Within r2SCAN, NiAg7Al8 (#221) (remark: doubtful: the cell and its end members may not have kept one structure) is found to have an alloy formation enthalpy from the Pm-3m parent compounds NiAl and AgAl of 7.172 meV/atom.
Ni3AgAl4 (Im-3m) was studied in PET-OMat-S (machine-learned potential), where its alloy formation enthalpy from the Pm-3m parent compounds NiAl and AgAl equals 51.55 meV/atom.